Computed values

Q: What does PBEsol on r²SCAN geometries give for the Nbᵢ defect in TiTaN₂ (I4₁/amd) (ordered alloy) (remark: not checked against measurements; it pushes an atom of Ti off its site)?
A: The solution energy (against bulk Nb) is 8.60 eV.

Q: What does ωB97X-D3(BJ) give for gaseous As(NEt2)2(OH)⁻ (doublet, anion of: bis(diethylamino)(hydroxy)arsine) (remark: the ion is at best metastable)?
A: The zero-point energy is 7.885 eV.

Task: estimate the RPBE ΔSCF on r²SCAN+rVV10 geometries result for a C atom (bonded to 3 H and Al) of intact adsorbed AlMeCl2 on clean Si-Co-Si trilayer-terminated CoSi₂(111) (surface concentration Γ = 0.91 nm⁻²) (remark: not checked against measurements; at best metastable, as a reacted form is lower).
Answer: core-level C 1s binding-energy shift (relative to C bonded to 3 H and Al in gaseous AlMeCl2, after adding the adsorbate-free surface's work function) -2.12 eV

Task: estimate the harmonic transition-state theory on r²SCAN+rVV10//rev-vdW-DF2 result for the reaction Ru(dmpd)2* → Ru(CH3C(CH)CHC(CH2)CH3)(dmpd)* + H* on Ru(0001) precovered with 7.5 CO per nm² (1.59 nm² cell, dmpd: 2,4-dimethylpentadienyl) (remark: the same calculation in rev-vdW-DF2 missed its lab check on clean surfaces' barriers; may be too fast, as any rise to the separated fragments isn't counted).
Answer: log10 of the forward rate constant in s⁻¹ (200 °C) 5.0, log10 of the forward rate constant in s⁻¹ (300 °C) 6.4 and log10 of the forward rate constant in s⁻¹ (400 °C) 7.3

Q: What does r²SCAN+rVV10 give for the etch step (*O)3Si(OH) + HF(g) + NH3(g) → (*O)2SiF(OH) + *OH + NH3(g) (HF breaking the Si-O back bond, with NH3 as the proton's relay) on a-SiO₂ slab carrying 1.4 free OH per nm² of surface (initial coordination shell of the reacting Si: 4 O at 1.62, 1.63, 1.65 and 1.66 Å, scissile bond 1.66 Å, supercell area 1.45 nm²) (remark: not checked against measurements; one patch of a glass that a learned potential made; one site of one small amorphous model; other bonds change too; the surface is metastable, as it has a lower form)?
A: The reaction energy (from the separated reactants to the separated products) is -2.09 eV and the desorption energy of the gaseous product is 0.80 eV.

Task: estimate the HSE06-D3(BJ)//r²SCAN+rVV10 result for the reaction Ni* + 2 Cl* + 2 THF(g) → NiCl2(THF)2(g) at the added Ni atom (originally bonded to 4 Cl) on NiCl₂(10-14) with one added NiCl₂ unit (1.44 nm² supercell) (remark: not checked against measurements).
Answer: overall reaction energy per atom removed -0.39 eV

Q: What does r²SCAN on HSE06 geometries give for the Rhᵢ defect in corundum (Al₂O₃) (charge 0, spin 1/2, about C1 symmetry, nucleus: Rh with 5 O at 2.03 to 2.41 Å and 1 Al at 2.16 Å, part of the defect and with the most spin)?
A: The net spin on the atom (in its Voronoi cell) is 0.801 electrons.

Q: What does hybrid DFT (HSE06) give for a Si atom (bonded to 3 O at 1.62 to 1.64 Å and 1 Si at 2.46 Å; 1.4 Å from the defect's centre; 3.1 Å into the amorphous SiO2 from the interface) at an O vacancy (charge 0; 1.8 Å into the amorphous SiO2 from the interface) in a stack of SiO₂-capped Si₀.₇₅Ge₀.₂₅(001) pseudomorphically strained to silicon (remark: one small model of the interface; the alloy is an ordered stand-in)?
A: The intrinsic-atomic-orbital (IAO) charge of Si (ground state) is 1.45 e.

Task: estimate the HISS + transition-state theory with a kT/h prefactor result for a threefold-coordinated Si atom with one dangling bond and three O neighbours, near the interface between SiO₂ and Si₀.₅Ge₀.₅(001) strained to the Si lattice (3.6 Å into the amorphous SiO2 from interface 2, total charge 0, reaction: Si-H → bare Si + H on a nearby anion) (remark: one path at one site in one model; the same calculation in HSE06 missed its lab check).
Answer: log10 of the zero-point-corrected forward rate per second (at 125 °C) -37.6, log10 of the zero-point-corrected forward rate per second (at 400 °C) -16.7, log10 of the zero-point-corrected reverse rate per second (at 125 °C) -2.7 and log10 of the zero-point-corrected reverse rate per second (at 400 °C) 3.9

Q: What does DFT (r2SCAN) give for interstitial Ar in alpha-quartz GeO2 (P3121) (remark: the guest may have taken a host atom's site)?
A: The Bader charge of the Ar atom (defect charge +2) is 0.02 e.

Task: estimate the rev-vdW-DF2//r²SCAN+rVV10 result for O₂ on the clean SrO-terminated tetragonal SrTiO₃(001) surface (molecular adsorbate, areal density 0.83 nm⁻²) (remark: not checked against measurements; the real surface's reconstruction is left out).
Answer: adsorption energy (negative if bound) -0.26 eV

Task: estimate the DFT (r2SCAN) result for an interfacial As dangling bond backed by two Ga and one Al, with F added, in Al₂O₃ on As-terminated GaAs(001) (GaAs side of interface 2 with Al₂O₃ (lower GaAs(001) face, As-terminated), distance 1.0 Å) (remark: one site in one model; the site was built around H, so may be tight; a lower structure may be missing; the passivant doesn't stay bonded at the defect; includes a wider rearrangement of the stack; the defect moves or rebonds away from this site; not checked against measurements).
Answer: binding energy (positive if bound) relative to interstitial F 8.9 Å into the GaAs (Fermi level at the VBM of GaAs) 0.97 eV and binding energy (positive if bound) relative to interstitial F 8.9 Å into the GaAs (Fermi level at mid-gap of GaAs) 1.40 eV

Task: estimate the DFT (r2SCAN) result for an In atom (bonded to 6 O; 2.95 Å from the defect) at interstitial H (charge -1; as H on metal; nearest metals Ga at 1.6 Å, In at 2.1 Å, Ga at 2.8 Å, Ga at 2.8 Å and Ga at 2.8 Å) in amorphous In-Ga mixed oxide with a molar In-to-Ga ratio of 1:2 (remark: not checked against measurements; a learned potential made the glass; usually not the lowest form at this charge; without the cell's charged background, about 0.2 eV higher per unit of positive charge; with the core hole its sign may differ).
Answer: initial-state In 1s binding-energy shift (relative to its element's mean in the defect-free film) 0.45 eV and initial-state In 1s binding-energy shift (relative to the same atom without the defect) -0.08 eV

Q: What does r²SCAN+rVV10 give for the etch step (*N)2(*NH)ZrF + HCl(g) → (*N)2ZrClF···*NH2 (HCl adding across the Zr-N back bond (to *NH); Zr in place of the reacting Si atom; the site also has a dative bond to *NH) on β-Si₃N₄(0001) with a mixed termination of 6.0 NH₂ nm⁻² and 6.0 NH nm⁻² (cell area 1.50 nm²) (remark: charges from the smooth valence density)?
A: The total Bader charge of the atoms that came from the gas (after the step, with any gaseous product gone) is -0.25 e.

Q: What does r²SCAN+rVV10//rev-vdW-DF2 give for TiBr₄* → TiBr₃* + Br* on the Al-terminated Al₃Ti(110) surface with 5.7 C₂H₅/nm² preadsorbed (supercell area of 1.4 nm²) (remark: the same calculation in rev-vdW-DF2 missed its lab check on clean surfaces' barriers; the barrier may be too high, as the path starts above the reactants' lowest state; the program warned about an electronic state; the layer rearranges into a higher form than its reference, and a lower one may exist; only an estimate, as no saddle converged)?
A: The activation barrier from the adsorbed reactant is 0.83 eV and the energy of the transition state relative to the gas-phase reactant is 0.41 eV.

Task: estimate the PBEsol ΔSCF on r²SCAN+rVV10 geometries result for a C atom (in C2H6In; bonded to 3 H and In; one of 2 alike) of the adsorbed product of the step O-H* + InMe3 → O-InMe2* + CH4 on OH- and H-passivated Ge(100)-2×1 (one of each per dimer, OH lining one side of the row and H the other) (surface concentration Γ = 0.78 nm⁻²) (remark: not checked against measurements; the product may have lower forms).
Answer: core-level C 1s binding-energy shift (relative to C bonded to 3 H and In in gaseous InMe3) -0.98 eV

Q: What does DFT (r2SCAN) give for interstitial H (charge -1; with two electrons trapped on metals) in amorphous Ga-Zn mixed oxide with a molar Ga-to-Zn ratio of 1:1 (remark: not checked against measurements; a learned potential made the glass; without the cell's charged background, about 0.2 eV higher per unit of positive charge; with the core hole its sign may differ; some sites may ionize in a larger cell; most sites include a lasting rearrangement of the glass)?
A: The initial-state O 1s binding-energy shift (averaged over the O other than a hydroxyl's within 4 Å of the defect, relative to the same atoms without it, mean over 33 sites) is -0.05 eV, the initial-state O 1s binding-energy shift (averaged over the O other than a hydroxyl's within 4 Å of the defect, relative to the same atoms without it, lowest of 33 sites) is -0.26 eV and the initial-state O 1s binding-energy shift (averaged over the O other than a hydroxyl's within 4 Å of the defect, relative to the same atoms without it, highest of 33 sites) is 0.21 eV.

Task: estimate the RPBE result for a Si dangling bond back-bonded to three Si atoms near the HfSiO₄/Si(001) interface (0.5 Å into the Si from interface 2, the lower (001) face of Si against HfSiO4, total charge 0, reaction: Si• + H2O → Si-OH + H) (remark: one path at one site in one model; the released atom ends up bonded, not free; an end point may not be fully relaxed; the path dips below its start; the path dips below its end; not checked against measurements).
Answer: reaction energy (final less initial state) -0.14 eV

Task: estimate the PBEsol on r²SCAN geometries result for Taᵢ diffusion in NbN (P-6m2) (remark: not checked against measurements; the whole cell distorts, so it may depend on the cell's size; a lower path may be missing).
Answer: migration barrier (along [001]) 2.77 eV, migration barrier (in all three dimensions) 2.82 eV and solution energy at the highest saddle (against bulk Ta) 14.08 eV

Q: What does ωB97M-V/SMD//B3LYP-D4 give for the aqueous cleavage of the Si-O bond of Si-OH at a corner of the cube Si8O12, whose other corners bear H (a cluster model of SiO2) by water (3 additional explicit water molecules, pure water, associative mechanism) (remark: this method missed its lab check)?
A: The Gibbs energy of the product complex relative to the separated reactants (25 °C) is 16.7 kJ/mol.

Task: estimate the RPBE//rev-vdW-DF2 result for the bond-breaking step HCOOH* → HCOO* + hydrogen adatom on molybdenum (110) with a preadsorbed N(CH₃)₂ density of 2.7 nm⁻² (supercell area of 1.12 nm²) (remark: any barrier to entering the layer is left out).
Answer: energy of the transition state relative to the gas-phase reactant -0.06 eV

Q: What does transition-state theory on PBEsol with r²SCAN+rVV10's prefactor give for a single Al adatom on W(110) under 3% of biaxial compression (remark: not checked against measurements)?
A: The rate per path of hopping in the easiest direction (25 °C) is 9400 s⁻¹, the rate per path of hopping in the easiest direction (100 °C) is 550000 s⁻¹, the rate per path of hopping in the easiest direction (250 °C) is 5.6e+07 s⁻¹ and the rate per path of hopping in the easiest direction (400 °C) is 7.4e+08 s⁻¹.

Q: What does r²SCAN+rVV10 give for the reaction N2H4 → NH2* + NH2* (dissociative adsorption) on Nb(110) clean surface (1.23 nm² supercell) (remark: not checked against measurements)?
A: The adsorption energy before reaction (negative if bound) is -1.72 eV and the reaction energy (from the separated reactants to the product) is -5.10 eV.

Task: estimate the HSE06 on r²SCAN+rVV10 geometries result for zinc blende GaN co-doped with 4.17% Be and 4.17% Ge on the cation sites (σ = 0, single SQS configuration, Ga₄₄Be₂Ge₂N₄₈) (remark: not checked against measurements).
Answer: highest filled level relative to the wurtzite phase's (aligned at the anions) 0.02 eV and lowest empty level relative to the wurtzite phase's (aligned at the anions) -0.21 eV